First-principles data

GGA-PBE predicts that GePt2Si (010) (space group No. 11) (7.3 Å thick film) has a work function of 4.69 eV. PBE+D3(BJ) predicts that a neutral aluminum vacancy (next to 4 P) in Al2AsP (space group No. 160) (32-atom simulation cell) (remark: doubtful: the cell, or its vacuum, may be too small for this result) has a net spin moment of the cell of 0.997 μB and a largest spin moment on one atom of 0.510 μB. PBE0@PBE gives Hf3Se8Zr (space group No. 12) a calculated smallest direct gap of 2.077 eV. When InP (F-43m) is measured, the surface energy is 0.86 J/m² (single crystal, (110) face, indentation bend fracture). GGA-PBE predicts that wurtzite indium phosphide (10-10) (14.4 Å thick film) has a surface energy of 0.52 J/m2. GGA-PBE gives Si substituting for As in BaMn2As2 (space group I4/mmm) (1 in 10) (remark: not the ground state) a density of states within about 0.4 eV of the Fermi level of 0.719 states/eV per atom, a spin polarisation near the Fermi level of -20.77 %, a net spin moment of the cell of 19.77 μB and a largest spin moment on one atom of 2.134 μB. GGA-PBEsol gives As2Ga5Sb3 (11-20) (space group No. 160) (6.4 Å thick film) (remark: doubtful: it includes the strain energy of another functional's geometry) a surface energy of 0.61 J/m2. GGA-PBE predicts that GeSi5 (100) (space group No. 44) (7.8 Å thick hydrogen-passivated film) has an electron affinity of 3.32 eV. GGA-PBE predicts that Cd2MgO6Zn3 (100) (space group No. 5) (10.1 Å thick film) has an electron affinity of 4.69 eV.